{"compound": "La₆Ge₂RuS₁₄", "space_group": "P3, No. 143", "method": "r2SCAN", "formation energy [eV per atom]": -1.84}